Simulation summary

Calculations on the (100) surface of CdZn2S3 in I-4m2 (7.9 Å film) with PBE yield an ionization potential (IP) of 5.96 eV.
Calculations on an ultrathin sheet of MoSeTe in No. 6 (1-layer) with PBE+D3(BJ) (remark: doubtful) yield an ionization potential (IP) of 4.82 eV.
Calculations on the (010) surface plane of α-PbF2 (5.8-Å-thick slab) with PBE yield an ionization potential (IP) of 6.33 eV.
With PBE, we obtain for a thin (001)-oriented layer of HfO2 (thickness ≈ 10 Å, Se substituted for the outermost O) an ionization potential (IP) of 6.18 eV.
With optB86b-vdW, we obtain for the (11-20) surface plane of Ba2OS in No. 166 (8.3-Å-thick slab) an ionization potential (IP) of 3.95 eV.
Calculations on the (10-10) surface of Zn6As3BrCl2 in P31m (18.5 Å film) with PBEsol yield an ionization potential (IP) of 4.67 eV.
With PBE, we obtain for the (100) surface of BiVO4 in P4/nbm (8.4 Å film) an ionization potential (IP) of 7.03 eV.
Calculations on an ultrathin sheet of ordered InTe0.5Se0.5 in No. 160 (3L) with PBE+D3(BJ) (remark: doubtful) yield an ionization potential (IP) of 4.99 eV.
With PBE, we obtain for the (110) surface of thortveitite-type In2Ge2O7 in C2/m (10.6 Å film) an ionization potential (IP) of 7.38 eV.
With PBE, we obtain for the (11-20) surface of InGaSb2 in P3m1 (9.1 Å film) an ionization potential (IP) of 4.76 eV.
With PBE+D3(BJ), we obtain for a thin (11-20)-oriented layer of Sr2NF (~8 Å slab cut parallel to {110} of the cubic parent structure, with Br occupying the outermost F sites) an ionization potential (IP) of 2.68 eV.
Calculations on the (0001) surface plane of β-Si3N4 in No. 176 (5.8-Å-thick slab) with PW91 yield an ionization potential (IP) of 6.23 eV.
With PBE, we obtain for the (001) surface of galena (PbS) in Fm-3m (9.0 Å film) an ionization potential (IP) of 4.51 eV. Experimentally, PbS (Fm-3m) has an ionisation energy of 5 eV (photoemission threshold).
With HSE06@PBE, we obtain for the (001) surface plane of gamma-LiAlO2 (7.8-Å-thick slab) an ionization potential (IP) of 7.64 eV.
With rSCAN, we obtain for the (110) surface plane of B3 MgSe (6.3-Å-thick slab) an ionization potential (IP) of 6.18 eV.
Calculations on the (001) surface plane of rutile SnO2 in No. 136 (6.5-Å-thick slab) with PBE yield an ionization potential (IP) of 6.90 eV. Experimentally, SnO2 (P42/mnm) has an ionisation energy of 8.6 eV.